Σ3 (111)[1-10] symmetric tilt CSL boundary in CsCl-type RhAl with Al substituted by S, substituting on the most compressed Al site, one solute atom per 0.61 nm²; r2SCAN (remark: not checked against measurements); segregation energy from a substitutional site in bulk RhAl (negative if bound): -0.79 eV